Calculations on MnNi7 in Fm-3m with MEAM (force field) yield a GH of 81.37 GPa, an aggregate Young's modulus Y (VRH) of 212.5 GPa, an elastic stiffness c11 of 250.2 GPa, an elastic stiffness c12 of 148.2 GPa, an elastic stiffness c44 of 111.3 GPa and a Voigt-Reuss-Hill Poisson ratio ν_VRH of 0.306.

With PET-MAD-S 1.6 (machine-learned potential), we obtain for ordered Ba0.25Sr0.75Sn0.25Ge0.75 in Pmm2 a GH of 26.41 GPa, an aggregate Young's modulus Y (VRH) of 64.17 GPa, a Voigt-Reuss-Hill Poisson ratio ν_VRH of 0.215, a vL (polycrystal) of 3.870 km/s, a transverse acoustic velocity vT in polycrystalline form of 2.333 km/s and a Debye temperature from elastic constants of 243.1 K.

Calculations on tetragonal zircon BiVO4 in I41/amd with DFT (r2SCAN) yield a GH of 37.71 GPa, an aggregate Young's modulus Y (VRH) of 102.8 GPa, an elastic stiffness c11 of 208.6 GPa, an elastic stiffness c12 of 46.79 GPa, an elastic stiffness c13 of 90.74 GPa and an elastic stiffness c33 of 286.5 GPa.

Calculations on Cu2Si in Immm with PET-OMAD-S (machine-learned potential) yield a GH of 37.95 GPa, an aggregate Young's modulus Y (VRH) of 104.8 GPa, a Voigt-Reuss-Hill Poisson ratio ν_VRH of 0.381, a vL (polycrystal) of 5.221 km/s, a transverse acoustic velocity vT in polycrystalline form of 2.289 km/s and a Debye temperature from elastic constants of 337.4 K.

Calculations on NiCuIn in Imma with SevenNet-0 (machine-learned potential) yield a GH of 37.99 GPa, an aggregate Young's modulus Y (VRH) of 102.0 GPa, a Voigt-Reuss-Hill Poisson ratio ν_VRH of 0.342, a vL (polycrystal) of 4.484 km/s, a transverse acoustic velocity vT in polycrystalline form of 2.198 km/s and a Debye temperature from elastic constants of 287.6 K.

With PET-MAD-S 1.6 (machine-learned potential), we obtain for KGaPH in P3m1 a GH of 28.72 GPa, an aggregate Young's modulus Y (VRH) of 69.73 GPa, an elastic stiffness c11 of 109.0 GPa, an elastic stiffness c12 of 25.93 GPa, an elastic stiffness c13 of 20.48 GPa and an elastic stiffness c33 of 46.13 GPa.

With DFT-PBEsol, we obtain for Cs6Br5Cl in P-62m a GH of 5.31 GPa, an aggregate Young's modulus Y (VRH) of 13.96 GPa, a maximum zone-centre vibrational frequency of the computational cell of 102.3 cm^-1, an E_mix (ref. CsCl and CsBr, both P63/mmc) of 1.746 meV per atom, a Voigt-Reuss-Hill Poisson ratio ν_VRH of 0.314 and a vL (polycrystal) of 2.285 km/s.

Calculations on B2 RuHf in Pm-3m with PET-OMAD-S (machine-learned potential) yield a GH of 98.31 GPa, an aggregate Young's modulus Y (VRH) of 252.8 GPa, an elastic stiffness c11 of 373.6 GPa, an elastic stiffness c12 of 107.9 GPa, an elastic stiffness c44 of 80.24 GPa and a maximum zone-centre vibrational frequency of the computational cell of 202.0 cm^-1.

Calculations on LaCoP in I41md with PET-OMat-S (machine-learned potential) yield a GH of 40.90 GPa, an aggregate Young's modulus Y (VRH) of 108.4 GPa, an elastic stiffness c11 of 149.1 GPa, an elastic stiffness c12 of 81.43 GPa, an elastic stiffness c13 of 78.37 GPa and an elastic stiffness c33 of 157.8 GPa.

With SevenNet-l3i5 (machine-learned potential), we obtain for Ir5Rh3 in P4/mmm a GH of 105.3 GPa, an aggregate Young's modulus Y (VRH) of 282.6 GPa, an elastic stiffness c11 of 462.5 GPa, an elastic stiffness c12 of 173.9 GPa, an elastic stiffness c13 of 255.0 GPa and an elastic stiffness c33 of 390.4 GPa.

Calculations on CaCsSCl in R3m with rVV10 yield a GH of 15.45 GPa, an aggregate Young's modulus Y (VRH) of 39.69 GPa, an elastic stiffness c11 of 48.03 GPa, an elastic stiffness c12 of 21.48 GPa and an elastic stiffness c13 of 19.37 GPa.

With MACE-MPA-0 (machine-learned potential), we obtain for GaAl2B2As5 in R3m a GH of 32.28 GPa, an aggregate Young's modulus Y (VRH) of 84.37 GPa, an elastic stiffness c11 of 117.9 GPa, an elastic stiffness c12 of 52.15 GPa, an elastic stiffness c13 of 42.93 GPa and an elastic stiffness c33 of 145.1 GPa.

Calculations on TiCu3 in P4/mmm with PET-OMAD-S (machine-learned potential) yield a GH of 47.23 GPa, an aggregate Young's modulus Y (VRH) of 127.2 GPa, an elastic stiffness c11 of 178.0 GPa, an elastic stiffness c12 of 101.2 GPa, an elastic stiffness c13 of 128.1 GPa and an elastic stiffness c33 of 181.2 GPa.

Calculations on TiIrPtNi in Pmmm with MACE-MPA-0 (machine-learned potential) yield a GH of 137.2 GPa, an aggregate Young's modulus Y (VRH) of 348.8 GPa, a Voigt-Reuss-Hill Poisson ratio ν_VRH of 0.271, a vL (polycrystal) of 5.465 km/s, a transverse acoustic velocity vT in polycrystalline form of 3.061 km/s and a Debye temperature from elastic constants of 420.8 K.

With MACE-MPA-0 (machine-learned potential), we obtain for Ca2ZrSnN4 in P2/m a GH of 97.54 GPa, an aggregate Young's modulus Y (VRH) of 240.1 GPa, a Voigt-Reuss-Hill Poisson ratio ν_VRH of 0.231, a vL (polycrystal) of 7.231 km/s, a transverse acoustic velocity vT in polycrystalline form of 4.277 km/s and a Debye temperature from elastic constants of 592.8 K.

With SevenNet-0 (machine-learned potential), we obtain for CaZn2AlSi in I-4m2 a GH of 15.80 GPa, an aggregate Young's modulus Y (VRH) of 43.83 GPa, an elastic stiffness c11 of 75.96 GPa, an elastic stiffness c12 of 51.47 GPa, an elastic stiffness c13 of 57.89 GPa and an elastic stiffness c33 of 108.8 GPa.

Calculations on CuHg2GaTe4 in I-4 with PET-OMat-S (machine-learned potential) yield a GH of 17.65 GPa, an aggregate Young's modulus Y (VRH) of 46.12 GPa, an elastic stiffness c11 of 54.52 GPa, an elastic stiffness c12 of 34.17 GPa, an elastic stiffness c13 of 31.80 GPa and an elastic stiffness c33 of 52.87 GPa.

Calculations on CaMg2Te3 in Cmcm with PET-OMAD-S (machine-learned potential) yield a GH of 9.57 GPa, an aggregate Young's modulus Y (VRH) of 26.27 GPa, a maximum zone-centre vibrational frequency of the computational cell of 242.5 cm^-1, a Voigt-Reuss-Hill Poisson ratio ν_VRH of 0.372, a vL (polycrystal) of 3.475 km/s and a transverse acoustic velocity vT in polycrystalline form of 1.569 km/s.

Calculations on YZn2 in Imma with SevenNet-0 (machine-learned potential) yield a GH of 13.08 GPa, an aggregate Young's modulus Y (VRH) of 36.68 GPa, a maximum zone-centre vibrational frequency of the computational cell of 162.8 cm^-1, a Voigt-Reuss-Hill Poisson ratio ν_VRH of 0.402, a vL (polycrystal) of 3.643 km/s and a transverse acoustic velocity vT in polycrystalline form of 1.475 km/s.

With SevenNet-0 (machine-learned potential), we obtain for Mg9InAl2 in P4/mmm a GH of 8.69 GPa, an aggregate Young's modulus Y (VRH) of 24.37 GPa, an elastic stiffness c11 of 56.74 GPa, an elastic stiffness c12 of 33.50 GPa, an elastic stiffness c13 of 33.84 GPa and an elastic stiffness c33 of 54.45 GPa.

With DFT-PBEsol, we obtain for ScCu4In in F-43m a GH of 67.29 GPa, an aggregate Young's modulus Y (VRH) of 172.1 GPa, an elastic stiffness c11 of 203.3 GPa, an elastic stiffness c12 of 92.86 GPa, an elastic stiffness c44 of 76.81 GPa and a Voigt-Reuss-Hill Poisson ratio ν_VRH of 0.279.

With DFT-PBEsol, we obtain for K3TeO3F3 in R3 a GH of 16.52 GPa, an aggregate Young's modulus Y (VRH) of 42.58 GPa, an elastic stiffness c11 of 64.94 GPa, an elastic stiffness c12 of 29.97 GPa and an elastic stiffness c13 of 23.46 GPa.

With DFT (r2SCAN), we obtain for rock-salt magnesium monosulfide a GH of 58.08 GPa, an aggregate Young's modulus Y (VRH) of 140.5 GPa, a ΔE (vs. P42/mnm phase) of -49.76 meV per atom, a Voigt-Reuss-Hill Poisson ratio ν_VRH of 0.210 and a vL (polycrystal) of 7.695 km/s.

With PET-OMAD-S (machine-learned potential), we obtain for Sr2AuSb in Amm2 a GH of 21.01 GPa, an aggregate Young's modulus Y (VRH) of 53.82 GPa, a ΔE (vs. Fm-3m phase) of 28.89 meV per atom, a Voigt-Reuss-Hill Poisson ratio ν_VRH of 0.281, a vL (polycrystal) of 3.214 km/s and a transverse acoustic velocity vT in polycrystalline form of 1.775 km/s.

Calculations on BaMg2Sb2 in Fddd with PET-OMAD-S (machine-learned potential) yield a GH of 17.60 GPa, an aggregate Young's modulus Y (VRH) of 45.24 GPa, a Voigt-Reuss-Hill Poisson ratio ν_VRH of 0.285, a vL (polycrystal) of 3.650 km/s, a transverse acoustic velocity vT in polycrystalline form of 2.001 km/s and a Debye temperature from elastic constants of 208.2 K.

With PET-MAD-S 1.6 (machine-learned potential), we obtain for BaAl2Po4 in I422 a GH of 13.50 GPa, an aggregate Young's modulus Y (VRH) of 33.52 GPa, an elastic stiffness c11 of 31.96 GPa, an elastic stiffness c12 of 14.81 GPa, an elastic stiffness c13 of 13.08 GPa and an elastic stiffness c33 of 52.06 GPa.

With DFT-PBEsol, we obtain for KAgHfF6 in P312 a GH of 7.72 GPa, an aggregate Young's modulus Y (VRH) of 20.72 GPa, an elastic stiffness c11 of 42.44 GPa, an elastic stiffness c12 of 29.35 GPa and an elastic stiffness c13 of 15.79 GPa.

With MACE-MPA-0 (machine-learned potential), we obtain for NaMgAsO4 in I-4 a GH of 20.56 GPa, an aggregate Young's modulus Y (VRH) of 53.44 GPa, an elastic stiffness c11 of 76.26 GPa, an elastic stiffness c12 of 27.52 GPa, an elastic stiffness c13 of 35.35 GPa and an elastic stiffness c33 of 53.88 GPa.

With PET-MAD-S 1.6 (machine-learned potential), we obtain for ZrIrP in P-62m a GH of 84.23 GPa, an aggregate Young's modulus Y (VRH) of 220.9 GPa, an elastic stiffness c11 of 325.7 GPa, an elastic stiffness c12 of 141.8 GPa, an elastic stiffness c13 of 135.6 GPa and an elastic stiffness c33 of 281.5 GPa.

Calculations on Sc2O2S in P-3m1 with PET-OMat-S+D3(BJ) (machine-learned potential) yield a GH of 74.85 GPa, an aggregate Young's modulus Y (VRH) of 191.0 GPa, an elastic stiffness c11 of 235.8 GPa, an elastic stiffness c12 of 101.9 GPa, an elastic stiffness c13 of 94.50 GPa and an elastic stiffness c33 of 225.6 GPa.

Calculations on ZrTiMo in I4mm with MACE-MPA-0 (machine-learned potential) yield a GH of 29.39 GPa, an aggregate Young's modulus Y (VRH) of 81.31 GPa, an elastic stiffness c11 of 197.0 GPa, an elastic stiffness c12 of 75.03 GPa, an elastic stiffness c13 of 86.98 GPa and an elastic stiffness c33 of 156.5 GPa.

Calculations on AlPbO3 in P-31m with PET-MAD-S 1.6 (machine-learned potential) yield a GH of 31.65 GPa, an aggregate Young's modulus Y (VRH) of 85.03 GPa, an elastic stiffness c11 of 206.3 GPa, an elastic stiffness c12 of 67.01 GPa, an elastic stiffness c13 of 43.81 GPa and an elastic stiffness c33 of 124.1 GPa.